DFT results

- tetragonal MgS3Zn2 (I-4m2), +2.25% shear strain between [001] and [110]: GW (G₀W₀@r2SCAN) calculated band gap 3.93 eV
- Ti3Ru4Al (Pmmm): vdW-DF3-opt1 calculated band gap 0.00 eV
- rhombohedral BaO3Ti: hybrid DFT (HSE06) calculated band gap 3.80 eV [experiment: BaO3Ti (P4mm): band gap = 3.2 eV (undoped)]
- tetragonal AlBaGaS4 (P4/nbm): DFT-LDA calculated band gap 2.55 eV
- rhombohedral PdSrZn2 (R3m): TM calculated band gap 0.00 eV
- monoclinic O2Si (P21/c), -0.8% biaxial strain in the (001) plane: HISS calculated band gap 8.62 eV [experiment: unstrained O2Si (phase not stated): band gap = 9.0 eV (300 K)]
- MgCu2GeTe4 (I-42m), on the lattice of MgCu2SiTe4: TPSSh (remark: doubtful) calculated band gap 0.73 eV
- Ge7Si (P-43m): HSEsol calculated band gap 0.78 eV